Calculated properties

r2SCAN with HSE06 band edges run on CdZn4Se4S (Imm2), Co on Zn's site, site 4d at 0 0.4 0.02, in the growth that favours it most finished: defect formation energy ΔH_D,q (q = +1, E_F = E_V) = 0.11 eV, defect formation energy ΔH_D,q (q = 0, E_F = E_V) = 0.13 eV, defect formation energy ΔH_D,q (q = -1, E_F = E_V) = 2.44 eV
r2SCAN+rVV10 run on sulvanite-type copper vanadium telluride, Va_{Cu}^{×} center, Cu-rich finished: unrelaxed formation energy E_f = 0.95 eV
r2SCAN with HSE06 band edges run on CaO6Y2Zr (R3), Va_{Ca} center (remark: further charges may be stable) finished: zero-phonon transition energy for electron capture by the q = -1 defect = 4.47 eV, E_rel (e⁻ capture at q = -1) = 1.34 eV, average phonon energy ⟨ħω⟩ for electron trapping at a defect of charge -1 = 56 meV, lower limit of the Huang-Rhys parameter for electron capture at q = -1 = 24.1, classical barrier for nonradiative electron capture in the -1 charge state = 1.84 eV, vertical emission energy for radiative electron capture by the -1 state = 3.14 eV
DFT-r2SCAN run on ferroelectric orthorhombic hafnium(IV) oxide, Zr_{Hf}-O_{i} associate finished: E_bind for Zr_{Hf}^{×} + O_{i}^{×} -> (Zr_{Hf}-O_{i})^{×} (energy released on pairing) = 0.02 eV, E_bind for Zr_{Hf}^{×} + O_{i}′′ -> (Zr_{Hf}-O_{i})′′ (energy released on pairing) = 0.06 eV
DFT-HSE06 run on hafnium zirconate (HfZrO4) (Pc), F_{O}-Sr_{Hf} associate, an ordered alloy finished: charge-state transition level (-/3-) referenced to the VBM = 5.47 eV, charge-state transition level (-/3-) under the CBM = 0.11 eV
DFT-r2SCAN run on Mg3O8Ta2(001) (C2/c), terminated by a half layer of Mg, with 2 O beneath finished: outward displacement of the outermost Mg atoms relative to the slab centre = -1.16 Å
DFT-HSE06 run on hexagonal lanthanum sesquioxide (P-3m1), Sr_{La}-Y_{La} associate (remark: a level of Y_La(-1) may be missing) finished: E_bind for E_F at the CBM (energy released on pairing) = -0.18 eV
r2SCAN with HSE06 band edges run on antifluorite dimagnesium germanide (Fm-3m), Cu_{Mg} center, in the growth that favours it most finished: defect formation energy ΔH_D,q (q = 0, E_F = E_V) = 1.12 eV, defect formation energy ΔH_D,q (q = -1, E_F = E_V) = 1.14 eV
r2SCAN+rVV10 run on AgCuHgGeTe4 (I-4), (001) surface, ending in HgGe over 2 Te finished: electron work function = 4.78 eV
r2SCAN+rVV10 with HSE06 band edges run on BiInTeS2 (P21/m), In vacancy, in the growth that favours it most (remark: further charges may be stable) finished: formation energy for E_F in the middle of the band gap = 0.67 eV
r2SCAN with HSE06 band edges run on NaY(PO4)F (C2/m), Mg on Y's site (remark: further charges may be stable) finished: acceptor ionization energy (0/-) = 1.85 eV, charge-state transition level (0/-) under the CBM = 5.67 eV
DFT-r2SCAN run on Ni0.5Pt0.5Si (Pnma), random alloy finished: ΔH_f = -0.57 eV atom⁻¹
r2SCAN with HSE06 band edges run on barium hexafluorohafnate (BaHfF6) (Cmme), Va_{F} center, site 16o at 0.19 0.13 0.75, in the growth that favours it most (remark: further charges may be stable) finished: defect formation energy ΔH_D,q (q = +1, E_F = E_V) = -6.48 eV, defect formation energy ΔH_D,q (q = 0, E_F = E_V) = 1.65 eV, defect formation energy ΔH_D,q (q = -1, E_F = E_V) = 10.07 eV
DFT-r2SCAN run on Al2Ba3Ge2(011) (Immm), terminated by a half layer of Ba, with Ba and Ge beneath finished: direction-averaged surface stress (tensile positive) = 0.7 N/m
DFT-r2SCAN run on NASICON-type calcium zirconium phosphate(0001), Zr-terminated, with 3 O beneath finished: unoccupied surface-state position below the conduction band edge = 0.26 eV, direction-averaged surface stress (tensile positive) = 2.6 N/m
DFT-r2SCAN run on Hf2Ga3 (Fdd2), dilute Cu solute (remark: it replaces Ga; with a chemical potential of -0.39 eV for the replaced atom) finished: E_sol relative to the pure solute element = 0.15 eV